[DFT-r2SCAN] In-Ga-O in the amorphous phase (In:Ga at. ratio 2:1), O atom (bonded to 3 In and 1 Ga; 2.72 Å from the defect) at interstitial H (charge -1; as H on metal; nearest metals Ga at 1.6 Å, In at 2.1 Å, Ga at 3.0 Å, Ga at 3.1 Å and Ga at 3.4 Å) (remark: not checked against measurements; a learned potential made the glass; usually not the lowest form at this charge; without the cell's charged background, about 0.2 eV higher per unit of positive charge; with the core hole its sign may differ): initial-state O 1s core-level shift (CLS) from the mean O binding energy in the defect-free film = -0.38 eV, initial-state oxygen 1s core-electron binding energy minus that of the same atom without the defect = -0.07 eV
[PBEsol at r2SCAN's lattice] zinc-blende GaP (space group F-43m), N on P's site next to interstitial H, charge -1, C2v symmetry, local vibrational mode: the 2nd highest of 6 (remark: the cell may be too small): ω_harm (64-site cell, 1 k-point) = 1062 cm^-1
[DFT-r2SCAN] P-4m2 phase of GaAlAs2 in which beryllium substitutes for 12.5% of the gallium atoms (1.4×10²¹ dopants per cm³), ordered alloy, periodically repeated neutral dopants, lattice constants fixed at the undoped r2SCAN values, no SOC (remark: not checked against measurements): hole Fermi energy measured down from the top of the valence band = 0.278 eV, Fermi level position below the conduction band minimum = 1.802 eV
[one-shot HSE06 on r2SCAN+rVV10 orbitals and geometries] free-standing (001) nanosheet of β-Ga2O3 (C2/m) containing 6 layers of cations, each face with 2 O swapped for NH per 37 Å² cell, 2 × 1 lateral supercell, indexing cell 12.2 × 3.0 × 5.8 Å (remark: not checked against measurements; sensitive to the arrangement of H; the k-mesh can miss a band edge): ionization energy averaged over both surfaces = 7.42 eV, computed band gap (counting any surface states) = 3.67 eV
[HSE06-D3(BJ)//r2SCAN+rVV10] sixfold-coordinated site on the α-AlF3 (01-12) surface, reaction Al* + 3 F* + N2H4(g) → Al vacancy + AlF3(N2H4)(g) at a top Al atom (originally bonded to 6 F), 1.92 nm² slab cell (remark: not checked against measurements): ΔE_rxn per atom removed (overall reaction) = 3.50 eV
[DFT-HSE06] quartz (silica) (space group P3221, No. 154), Ga–Cu complex (Ga_Si–Cu_i), charge +1, spin 1/2, about C1 symmetry, nucleus: Ga with 4 O at 1.74 to 1.91 Å, part of the defect, 2.8 Å from the atom with the most spin (remark: the isotropic part lacks core polarization): gallium-69 contact hyperfine constant = -11.8 MHz, b(⁶⁹Ga) (axial hf term, A∥ = a + 2b) = 0.52 MHz
[PBEsol ΔSCF on r2SCAN+rVV10 geometries] bare Ta(110), Cl atom (in ClSi; bonded to Si) of reacted Si2Cl6 (split into ClSi (on Ta), 5 × Cl (on Ta) and Si (on Ta)), coverage 0.81 per nm² (remark: its lab check passed, but had no case like this; other products may be lower): BE(Cl 2p3/2) relative to the Fermi edge with single-line experimental calibration = 198.81 eV
[optB88-vdW//rev-vdW-DF2] the reaction acac* + H2O2* → Hacac* + OOH* on Cu(111), Hacac: acetylacetone (enol), acac: acetylacetonate (remark: the same calculation in rev-vdW-DF2 missed its lab check; a lower minimum lies just before the saddle; the top lies below the separated reactants or products): activation energy relative to the separately adsorbed reactants = -0.21 eV
[HSE06 on r2SCAN geometries] a-In–Ga–Zn–O with cation ratio In:Ga:Zn = 3:2:1, O atom (neighbours Ga at 1.85 Å (which has 5 O), In at 2.09 Å (5 O), In at 2.12 Å (4 O); 2.53 Å from the defect) at an O vacancy holding one H (charge +1; as H on metal; the missing O was bonded to 2 In, 1 Ga and 1 Zn; nearest metals In at 2.0 Å, In at 2.1 Å, Ga at 2.7 Å, Zn at 2.9 Å and Zn at 3.0 Å) (remark: such values missed their lab check; a learned potential made the glass): ¹⁷O quadrupolar coupling constant C_Q = 5.28 MHz, asymmetry parameter η of the electric field gradient tensor = 0.05
[r2SCAN+rVV10] otherwise clean (110)-oriented GaSb surface, reaction Al(CH3)2* → AlCH3* + CH3* (decomposition of an adsorbed fragment; the group's CH3 moves to a surface Ga atom that is bonded to its site, and its Al atom bonds to a surface Ga atom that is bonded to its site) at two bonded surface atoms (Ga-CH3 and Sb-Al(CH3)2), in-plane supercell area 1.58 nm² (remark: the surface rearranged as it relaxed): transition-state interatomic distance of the C–Ga bond made in the reaction = 2.04 angstrom, transition-state interatomic distance of the Al–Ga bond made in the reaction = 2.67 angstrom, d(Al–C) at the TS (bond cleaved) = 2.70 angstrom, lower-bound estimate of the transition structure's imaginary frequency = 77 cm^-1
[ωB97M-V/SMD//B3LYP-D4] third transition state in the aqueous oxidation of the Si-Si bond of Si(OH)3-Si(GeH3)3 (a cluster model of SiGe) by peracetic acid, 3 further explicit waters, etchant at 1 mol/L, multistep oxidation; at this point: Si-O forms, Si-Si breaks, O-O breaks and H transfer: Wiberg index of the scissile Si–Si bond to the leaving group = 0.68, central Si atomic charge (IAO) = 1.61 e, IAO charge on the leaving Si = -0.09 e
[RPBE on rescaled rev-vdW-DF2 geometries] one H atom in Rh(100) (substitutional site, top surface layer), side-of-vacancy site for H, vacancy formation energy included (remark: the same calculation in rev-vdW-DF2 missed its lab check on pure metals; metastable, as the impurity lies lower away from the site): substitution energy E_sub, H on Rh site, μ_H = ½ μ(H2, gas), μ_Rh = μ(bulk Rh) = 0.56 eV, segregation energy ΔE_seg referenced to a like site 3.7 Å beneath the surface (negative values favour this site) = -1.20 eV
[PBEsol ΔSCF on r2SCAN+rVV10 geometries] (0001)-oriented α-Al2O3 with its surface hydroxylated to 15.3 bridging OH per nm², surface O atom (bonded to H and 2 Al, and to Zr of the adsorbate; donating 2 H bonds to O; level with the adsorbate-free surface's top heavy atom) beside the adsorbed product of the step O-H* + Zr(NEtMe)4 → O-Zr(NEtMe)3* + HNEtMe, adsorbate coverage of 0.73 per nm² (remark: its lab check passed, but had no case like this; the product may have lower forms): EB(O 1s) (adsorbate-free surface E_vac = 0, calibrated to one experimental line) = 535.54 eV, XPS chemical shift of O 1s from the substrate component = 1.20 eV
[ωB97M-V/SMD//B3LYP-D4] the aqueous cleavage of the Si-Si bond of SiH-Si at a corner of a ten-atom cage cut from silicon and capped with H, as on a (111) face (a cluster model of silicon) by water (helped by H3PO4), 3 further explicit waters, etchant at 1 mol/L, associative path (remark: this method missed its lab check): ΔEel(separated reactants → reactant complex) = -33.1 kJ mol⁻¹, electronic energy of the first transition structure (Si–O formation accompanied by H transfer) measured from the reactants at infinite separation = 109.2 kJ mol⁻¹, relative electronic energy of the first intermediate (adduct, separated reactants = 0) = 94.2 kJ mol⁻¹, ΔE‡_elec (separated reactants → TS2, Si–Si bond rupture) = 92.1 kJ mol⁻¹, E_elec rel. to isolated reactants (2nd intermediate, bond broken, new group on centre) = 92.9 kJ mol⁻¹, ΔE(TS3) vs. separated reactants (2 H transfers) = 100.0 kJ mol⁻¹
[HSE06 on r2SCAN geometries] In-Ga-O in the amorphous phase (In:Ga at. ratio 1:5), O atom (bonded to 2 In and 1 Ga; to 2 In and 2 Ga without the defect; 2.63 Å from the defect) at an O vacancy (charge +2; the missing O was bonded to 3 Ga; nearest metals Ga at 1.6 Å, Ga at 2.0 Å, Ga at 2.1 Å, In at 2.9 Å and Ga at 3.6 Å) (remark: such values missed their lab check; a learned potential made the glass): ¹⁷O quadrupolar coupling constant C_Q = 3.56 MHz
[DFT-HSE06] HfSiO4 (hafnium silicate) (space group I41/amd, No. 141), La–Ti complex (LaHf–TiHf), most stable geometry for each charge state (remark: not checked against measurements): (0/-) CTL above the VBM = 0.93 eV, rate of change with pressure of ET − EV for the (0/-1) level = -1 meV/GPa, pressure coefficient of the depth of the (0/-1) charge transition level below the conduction band edge = 25 meV/GPa